Computed values

According to r2SCAN meta-GGA, tetragonal NbSiP (P4/nmm) has an E$_f$ of -0.7 eV atom⁻¹.
At the r²SCAN+rVV10 level, trigonal KLiGa$_2$Sb$_2$ (P3m1) shows a crystal density of 4.47 g/cc, a formation energy with respect to competing phases of -14 meV per atom and a cohesive energy per atom of 2.83 eV atom⁻¹.
According to r²SCAN+rVV10, orthorhombic AcTe$_2$Se (Cmcm) (nonmagnetic calculation) has a mean atomic volume of 32 Å3/atom.
According to HSE06 hybrid DFT, cubic LiScIn$_2$F$_6$ (Fm-3m) has a computed bandgap of 3.9 eV.
According to r2SCAN meta-GGA, orthorhombic Li$_2$Mg$_2$HgCd$_5$ (Amm2) has a mean atomic volume of 20 Å3/atom.
At the r²SCAN+rVV10 level, Pb2O(IO3)2 (Pc) shows a computed smallest direct gap of 3.01 eV.
At the r²SCAN+rVV10 level, rhombohedral CdSn$_2$Br$_6$ (R-3m) shows a magnetic moment per atom of 0.0 μ_B/atom.
According to a learned potential, harmonic, on a structure that the potential relaxed and DFT didn't, monoclinic KNa$_2$B$_3$O$_6$ (C2/c) (element: Na) has a lowest zone-center optical phonon frequency (MLIP, imaginary shown as negative) of 74 cm⁻¹, a maximum phonon frequency at Γ from a machine-learned interatomic potential (no NAC) of 1576 cm⁻¹, a MLIP-predicted frequency of the softest cell-doubling mode (negative for an unstable mode) of 17 cm⁻¹, a largest imaginary phonon frequency from a machine-learning potential (given as negative, 0 if none) of 0 cm⁻¹, a MLIP maximum phonon frequency of 1582 cm⁻¹ and a ⟨ω$_{ph}$⟩ (ML potential) of 524 cm⁻¹.
According to r²SCAN+rVV10, tetragonal RbPb$_2$Cl$_5$ (I4/mcm) has a maximum zone-center phonon frequency without the nonanalytic correction of 220 cm⁻¹, a dominant Raman peak position (120–400 cm⁻¹ window) of 207 cm⁻¹, an absolute Raman efficiency of the dominant line in the 120–400 cm⁻¹ window of 366.8 10⁻⁹ per cm and steradian, a total Raman scattering efficiency in the 120–400 cm⁻¹ range (excluding LO modes) of 534.9 10⁻⁹ per cm and steradian and an integrated intensity of the strongest Raman peak between 120 and 400 cm⁻¹ relative to the whole spectrum of 41 %.
At the r²SCAN+rVV10 level, orthorhombic AuClTe₂ (#63) shows a formation energy with respect to competing phases of -48 meV per atom and a density of states at the Fermi energy of 0.06 per eV per atom.
At the DFT (PBEsol) level, cubic Ti$_2$MoAl (Fm-3m) shows an E$_f$ of -0.3 eV atom⁻¹.
At the r2SCAN meta-GGA level, cubic Nb$_3$AuZn (P2$_1$3) shows a mean atomic volume of 17 Å3/atom.
According to phonons alone in r²SCAN, at 300 K, Ca3Rh2H9 (P-3m1) has an electron λ$_{mfp}$ (300 K, r2SCAN) of 3.8 nm.
According to r2SCAN meta-GGA, orthorhombic TiPN$_3$ (Amm2) has a magnetic moment per atom of 0.0 μ_B/atom.
At the r2SCAN meta-GGA level, NdZnSbO (P4/nmm) (temperature: 600, doping: 20) (remark: 4f levels left out) shows a two-signed Seebeck coefficient at 600 K of 0 μV/K and a thermoelectric power factor (PF) along the most favorable axis divided by that of an untextured polycrystal, for holes of 1.49.
At the r2SCAN meta-GGA level, cubic Ti$_3$Fe$_4$Zn (Im-3m) shows a magnetic moment per atom of 0.5 μ_B/atom.
According to r2SCAN meta-GGA, half-Heusler ScPtSb (F-43m) has a crystal density of 9.38 g/cc, a formation energy with respect to competing phases of -265 meV per atom and a cohesive energy per atom of 5.37 eV atom⁻¹.
At the r²SCAN+rVV10, from the optical spectrum level, tetragonal CaNiBN (P4/nmm) shows a conduction-electron plasma energy of 2.38 eV.
According to r2SCAN meta-GGA, Nb6MoC6 (R-3) has a mean atomic volume of 12 Å3/atom.
At the r2SCAN meta-GGA level, RbKWO4 (Cmcm) shows a crystal density of 4.31 g/cc, a formation energy with respect to competing phases of 14 meV per atom and a cohesive energy per atom of 5.34 eV atom⁻¹.
According to r²SCAN+rVV10, Rb2Ge2O5 (R32) (gap: HSE06, wavelength: 589, thickness: 500) has a computed Kane energy at the minimum direct band gap of 0.49 eV.
According to r2SCAN meta-GGA, hexagonal LiMoRh₆ (#187) has a TDDFT absorption depth at 30.4 nm of 11.2 nm, a TDDFT absorption depth at 58.4 nm of 4.6 nm, a reflectivity at 30.4 nm (TDDFT) of 1.72 % and a reflectivity at 58.4 nm (TDDFT) of 22.6 %.
At the DFT (PBE) level, orthorhombic Ni$_2$PtGa$_3$ (Cmmm) shows a mean atomic volume of 16 Å3/atom.
At the r²SCAN+U level, orthorhombic Li$_3$MnO$_3$F (Pmmm) shows an E$_f$ of -2.4 eV atom⁻¹.